Calculated properties

At the DFT-r2SCAN level, an O atom (bonded to 1 In and 2 Zn; 3.61 Å from the defect) at an O vacancy (charge +2; the missing O was bonded to 1 Ga and 3 Zn; nearest metals Zn at 1.8 Å, Ga at 2.0 Å, Zn at 2.8 Å, Zn at 2.8 Å and In at 3.5 Å) in reduced-density amorphous InGaZnO₄ (ρ = 5.24 g cm⁻³) (remark: such values missed their lab check; a learned potential made the glass; includes a lasting rearrangement of the glass) shows a quadrupole coupling C_Q of ¹⁷O of 3.40 MHz and a field-gradient asymmetry η of 0.37.
According to LAK on r²SCAN geometries, an O atom (bonded to 1 In, 1 Ga and 1 Zn at 1.82 to 2.08 Å) in amorphous In-Ga-Zn-O (In:Ga:Zn = 3:1:2) (sample 5, generated by quenching, no defect introduced) (remark: such values missed their lab check; a learned potential made the glass) has a quadrupole coupling C_Q of ¹⁷O of 5.20 MHz.